{"compound": "rhombohedral Al2 As1 Ga3 P4", "space_group": "R3m", "method": "r2SCAN", "direction-averaged hole mass m_h (harmonic mean) [m₀]": 0.265}
{"compound": "HfGeN2O", "space_group": "Cc", "method": "TASK", "remark": "doubtful", "direction-averaged hole mass m_h (harmonic mean) [m₀]": 3.011}
{"compound": "monoclinic As1 I1 Te1", "space_group": "P21/m", "method": "rev-vdW-DF2", "direction-averaged hole mass m_h (harmonic mean) [m₀]": 0.496}
{"compound": "β-tridymite silica", "system": "applied [1-100]–[0001] shear of +2.4%", "method": "HSE06", "remark": "doubtful", "direction-averaged hole mass m_h (harmonic mean) [m₀]": 1.410}
{"compound": "monoclinic Ba2 Bi2 O5", "space_group": "P21/c", "system": "under 1.5 GPa", "method": "N12", "direction-averaged hole mass m_h (harmonic mean) [m₀]": 1.534}
{"compound": "orthorhombic Cl4 Cs1 Cu2 Tl1", "space_group": "I222", "method": "r2SCAN", "direction-averaged hole mass m_h (harmonic mean) [m₀]": 2.179}
{"compound": "rhombohedral Be1 Hg3 S4", "space_group": "R3m", "method": "r2SCAN", "direction-averaged hole mass m_h (harmonic mean) [m₀]": 0.161}
{"compound": "monoclinic Cd2 Mg1 Te3", "space_group": "Cc", "system": "uniaxial strain ∥ [010]: -0.5%", "method": "PBEsol", "direction-averaged hole mass m_h (harmonic mean) [m₀]": 0.280, "E(ε) − E(0) [meV atom⁻¹]": 0.122, "σ_uniaxial (tensile > 0) [GPa]": -0.190}
{"compound": "rhombohedral Bi2 O6 Ru1 Ti1", "space_group": "R3", "method": "optPBE-vdW", "remark": "doubtful", "direction-averaged hole mass m_h (harmonic mean) [m₀]": 2.046}
{"compound": "tetragonal Br1 I1 O8 Rb2", "space_group": "I-4m2", "method": "LDA", "remark": "doubtful", "direction-averaged hole mass m_h (harmonic mean) [m₀]": 2.377}
{"compound": "monoclinic Pt2 Se6 Sn1", "space_group": "C2/m", "system": "uniaxial strain ∥ [010]: -0.5%", "method": "LDA", "direction-averaged hole mass m_h (harmonic mean) [m₀]": 0.418}
{"compound": "tetragonal O6 Se1 Y2", "space_group": "I-42m", "system": "-3% biaxial strain in (110), no Poisson relaxation", "method": "AM05", "remark": "doubtful", "direction-averaged hole mass m_h (harmonic mean) [m₀]": 1.792}
{"compound": "monoclinic S4 Te1 Zr1", "space_group": "P2/m", "method": "r2SCAN+rVV10", "direction-averaged hole mass m_h (harmonic mean) [m₀]": 0.213}
{"compound": "orthorhombic Al5 As3 Se3", "space_group": "Pmm2", "system": "under 1 GPa", "method": "SCAN+rVV10", "direction-averaged hole mass m_h (harmonic mean) [m₀]": 0.936}
{"compound": "double perovskite LiLa2TaO6", "system": "under 6 GPa", "method": "PBEsol", "remark": "doubtful", "direction-averaged hole mass m_h (harmonic mean) [m₀]": 1.352}
{"compound": "alpha-cristobalite germanium dioxide", "method": "MS2", "direction-averaged hole mass m_h (harmonic mean) [m₀]": 2.647}